We ran LDA (VWN) on the (1 1 0) surface plane of NbRuCoAl (space group P4mm) (slab thickness = 8.7 Å) and found that its calculated E_g is 0.00 eV.
When In₃PAsSb (space group Cm) is calculated with PET-MAD-S 1.6 (machine-learned potential), the elastic-constant Debye temperature T_D is 228.6 K.
We ran PET-MAD-S 1.6 (machine-learned potential) on the (112̄0) surface plane of HfZrCN (space group P3m1) (slab thickness = 4.8 Å) and found that its surface energy γ is 3.03 J m-2.
We ran PBEsol on the (110) surface of stishovite (SiO2) (space group P42/mnm) (11.9 Å film) and found that its electron affinity χ is 4.02 eV. Experiment gives SiO2 (amorphous) an electron affinity of 0.9 eV (298 K).
When a neutral vacancy on the Hf sublattice (V_Hf) (next to 2 C and 4 N) in Hf₅CN₄ (space group I4/m) (30-site supercell) is calculated with PBE, the DOS near E_F (about ±0.4 eV) is 0.232 states/eV per atom.
We ran MACE-MPA-0+D3(BJ) (machine-learned potential) on Ti2Sn3S10 (space group C2/m) and found that its lowest optical phonon frequency at Γ (imaginary shown as negative) is 55.76 1/cm.
When a neutral vacancy on the Pd sublattice (V_Pd) in half-Heusler HfPdSn (24-atom supercell, elemental reference states) is calculated with LDA, the E_f is 3.06 eV.
We ran PBE on an O substitutional on N (O_N) (next to 4 Y) in Y₂CN₃Br (space group Cmmm) (substituted fraction x = 1/12) (remark: doubtful: the moment doesn't fit the electron count, so bands are partly filled on this k-mesh) and found that its net spin magnetic moment per cell is 0.543 μ_B and its maximum site-projected spin moment is 0.042 μ_B.
When a neutral native N interstitial (Nᵢ) in ZrTiN₂ (space group R3̄m) (28-site supercell) is calculated with PBEsol, the max. displacement of host atoms is 0.646 Å.
We ran PBE+D3(BJ) on CdI2-type SnSe₂ and found that its length of lattice vector a is 3.842 Å, its length of lattice vector c is 6.008 Å, its calculated density is 5.982 g cm⁻³, its mean nearest-neighbor separation is 2.731 Å and its average interlayer distance d is 6.008 Å. Experiment gives it a = 3.81, c = 6.14 Å (single crystal) and a density of 6.01 g/cm³ (trigonal).
When a Zn substitutional on Ni (Zn_Ni) (site 2 of 2) in CoNi₃Si₈ (space group Pmmm) (substituted fraction x = 1/6) is calculated with PBEsol, the length of lattice vector a is 3.850 Å, the length of lattice vector b is 5.402 Å, the length of lattice vector c is 7.652 Å, the mean dopant-site bond length (CN = 8) is 2.451 Å and the per-atom volume change ΔV/V_0 is 3.670 %.
When CdCuAl₄O₈ (space group F4̄3m) is calculated with PBEsol (remark: doubtful: the average over energy may be far from the value at the Fermi level itself, and can even change the other way), the DOS near E_F (about ±0.4 eV) is 0.244 states/eV per atom and the spin polarization ratio near the Fermi energy is -74.70 %.
We ran PBEsol on the (0 0 1) surface plane of B20 MnSi (slab thickness = 8.9 Å) and found that its mean nearest-neighbor separation is 2.310 Å, its slab thickness between the outermost nuclei is 7.541 Å and its separation of the closest pair of atoms is 2.273 Å.
We ran r2SCAN+SOC on a neutral vacancy on the Ge sublattice (V_Ge) in CaCdZn₄Ge₂ (space group R3̄m) (32-atom supercell, elemental reference states) (remark: doubtful: it includes the strain energy of another functional's geometry) and found that its E_f is 1.13 eV.
We ran HSEsol on a neutral vacancy on the Te sublattice (V_Te) (site 3 of 5) in MgCd₃HgTe₅ (space group Imm2) (30-site supercell) and found that its calculated largest gap near E_F is 1.345 eV and its calculated gap between the highest occupied and lowest unoccupied levels is 1.345 eV.
When Cl substituting for Te in Mo2SSe2Te (space group P3m1) (under +1.6% of biaxial strain in the (0001) plane, 1 in 4) is calculated with PET-MAD-S 1.6+D3(BJ) (machine-learned potential), the substitutional energy is -0.66 eV.